Formula & Space group & Case & Theory & Remark & Result \\
\hline
a single Mn adatom on bare wurtzite ZnO(10-10) & - & - & transition-state theory on rev-vdW-DF2 with r2SCAN+rVV10's prefactor & the same calculation in r2SCAN+rVV10 missed its lab check on barriers; the adatom is metastable, as it's lower once it enters or rearranges the surface & rate constant k$_{hop}$(25 °C) per path, easiest direction 1.5e+08 s⁻¹; rate constant k$_{hop}$(100 °C) per path, easiest direction 1.1e+09 s⁻¹; rate constant k$_{hop}$(250 °C) per path, easiest direction 1.2e+10 s⁻¹; rate constant k$_{hop}$(400 °C) per path, easiest direction 4.3e+10 s⁻¹ \\
interstitial Pt in amorphous Si$_3$N$_4$ & - & mean over cells' lowest sites & HSE06 on r2SCAN geometries & not checked against measurements; a learned potential made the glass; the guest binds to a flaw of the glass in some cells; charge or spin leaves the guest in some cells & acceptor ionization energy (0/−1) 3.02 eV \\
one Ir adatom at the triangular-microfaceted B step of the Ag(111) surface & - & - & r2SCAN+rVV10 & this method missed its lab check on barriers; the adatom is metastable, as it's lower once it enters or rearranges the surface; functionals disagree on its spin & hop barrier on the terrace at the top of the step 0.022 eV; diffusion barrier for hopping along the lower step edge 0.545 eV; energy barrier for an adatom at the upper step edge to hop down to the lower terrace 0.642 eV; Ehrlich–Schwoebel barrier for hopping (step-descent saddle energy minus terrace saddle energy) 0.605 eV; energy barrier for an adatom at the upper step edge to descend by exchange with a step-edge atom 0.000 eV; Ehrlich–Schwoebel barrier for exchange (step-descent saddle energy minus terrace saddle energy) -0.037 eV \\
amorphous In$_2$O$_3$ & - & O atom (bonded to 4 In; 2.48 Å from the defect) at an O vacancy (charge +2; the missing O was bonded to 4 In; nearest metals In at 2.1 Å, In at 2.1 Å, In at 2.6 Å, In at 3.0 Å and In at 3.5 Å) & LAK on r2SCAN geometries & such values missed their lab check; a learned potential made the glass & C_Q(¹⁷O) 3.61 MHz \\
Pb2ZrTiO6 & R3m & Ir on Pb's site, on the 3a site with 9 O neighbours at a mean 2.77 Å & r2SCAN with HSE06 band edges & a lower state may be missing; such peaks were too low in GaN & emission maximum assuming radiative electron capture by a center of charge 0 1.30 eV \\
exchange reaction SiHBr$_3$(g) + SiH$_4$(g) → SiH$_2$Br$_2$(g) + SiH$_3$Br(g) & - & - & transition-state theory with Eckart tunneling on CCSD(T)//ωB97X-D3(BJ) & not checked against measurements; its basis overbinds saddles with such heavy atoms, so the barrier is probably too low & log10 of the high-pressure-limit rate constant (cm³ molecule⁻¹ s⁻¹) at 100 °C -40.2; log10 of the high-pressure-limit rate constant (cm³ molecule⁻¹ s⁻¹) at 200 °C -34.4; log10 of the high-pressure-limit rate constant (cm³ molecule⁻¹ s⁻¹) at 300 °C -30.6; log10 of the high-pressure-limit rate constant (cm³ molecule⁻¹ s⁻¹) at 400 °C -27.9 \\
corundum (alumina) & - & Mg–Zr complex ($\mathrm{Mg_{Al}}$–$\mathrm{Zr_{Al}}$), charge +1, spin 1/2, about C1 symmetry, nucleus: Al with 6 O at 1.85 to 1.96 Å, 1.94 Å from the atom with the most spin & HSE06 & - & quadrupole coupling constant C$_Q$(²⁷Al) 4.10 MHz; η 0.77; Voronoi spin population of the atom -0.004 electrons; site-projected net spin of s character (PAW sphere) -0.002 electrons; p-orbital spin population in the atom's PAW sphere -0.003 electrons; d contribution to the site's PAW-sphere spin magnetisation -0.001 electrons \\
rhodium (Rh) & Fm$\bar{3}$m, #225 & freestanding (100) thin film (t = 1.14 nm), 6 atomic layers, with 6.9 Cl atoms/nm² adsorbed in an ordered layer on the top face & r²SCAN & magnetic here, unlike the bulk, perhaps spuriously; functionals differ widely on its moments & density of states at the Fermi energy per conductor atom 1.33 states/(eV atom) \\
cuprous oxide (Cu$_2$O) & Pn$\bar{3}$m, #224 & N–vacancy complex ($\mathrm{N_{O}}$–$\mathrm{V_{O}}$), charge -1, Cs but nearly C3v symmetry, local vibrational mode: the 2nd highest of 3 & RPBE at r2SCAN's lattice & its lab check passed, but had no case like this; the structure may be metastable in r2SCAN & harmonic frequency 695 cm-1 \\
rock salt AlN with Ga on 12.5% of the cation sites and La on 12.5% of the cation sites & - & stress-free, one quasi-random Al36Ga6La6N48 cell & LDA & the same calculation in HSE06 missed its lab check & calculated E$_g$ (counting any defect levels) 2.08 eV \\
amorphous Ga-Zn oxide (Ga:Zn = 2:1) & - & Ga atom (bonded to 4 O; 3.60 Å from the defect) at interstitial H (charge +1; as a hydroxyl; nearest metals Ga at 2.3 Å, Zn at 2.6 Å, Zn at 2.6 Å, Ga at 3.1 Å and Zn at 3.1 Å) & LAK on r2SCAN geometries & such values missed their lab check; a learned potential made the glass & C_Q(⁷¹Ga) 21.9 MHz \\
amorphous In-Ga oxide (In:Ga = 1:2) & - & Ga atom (bonded to 4 O; 2.37 Å from the defect) at interstitial H (charge -1; as a hydroxyl; nearest metals Ga at 2.4 Å, In at 2.6 Å, Ga at 2.7 Å, Ga at 2.8 Å and Ga at 3.1 Å) & r²SCAN & such values missed their lab check; a learned potential made the glass; metals trap two of the electrons, and in HSE06 such forms are almost never as stable as charge +1; includes a lasting rearrangement of the glass & C_Q(⁷¹Ga) -29.0 MHz; quadrupole asymmetry parameter η 0.26 \\
SiH$_2$I$_2$(ad) → SiHI$_2$(ad) + H(ad) on Ni/Si-terminated NiSi(111) precovered with 7.8 × 10¹⁴ Ni atoms/cm² & - & 1.16 nm² cell & rev-vdW-DF2 & not checked against measurements; the surface itself rearranges; an adsorbate has partly split; an adsorbed state may be short-lived; it may split as it lands & reaction energy relative to isolated adsorbed species, without coadsorbate interactions 0.20 eV \\
the reaction CHNH* → CNH* + H* on Al-terminated Ni2Al3(10-11) & - & - & harmonic transition-state theory on rev-vdW-DF2 & this method missed its lab check on barriers & log10 k$_{fwd}$ (s⁻¹) at 200 °C -6.6; log10 k$_{fwd}$ (s⁻¹) at 300 °C -3.0; log10 k$_{fwd}$ (s⁻¹) at 400 °C -0.5; log10 of the site-normalized backward rate constant in s⁻¹ at unit coverages, 300 °C 2.9 \\
monoclinic hafnium oxide & - & Ca–Ta complex ($\mathrm{Ca_{Hf}}$–$\mathrm{Ta_{Hf}}$), charge -2, spin 1/2, about C1 symmetry, nucleus: O with 1 Hf at 1.98 Å, 1 Ta at 1.99 Å and 1 Ca at 2.33 Å, 1.99 Å from the atom with the most spin & HSE06 & - & smallest-magnitude principal value of the ¹⁷O hyperfine tensor -1.96 MHz; intermediate-magnitude principal value of the ¹⁷O hyperfine tensor 8.71 MHz; largest-magnitude principal value of the ¹⁷O hyperfine tensor 9.88 MHz; A$_{iso}$^core(¹⁷O) 0.79 MHz \\
the reaction (EtCp)* → cyclo[C(CH2CH2)CHCHCHCH]* + H* on Ir(100) & - & - & r2SCAN+rVV10//rev-vdW-DF2 & the same calculation in rev-vdW-DF2 missed its lab check & activation energy from the adsorbed reactant 0.37 eV \\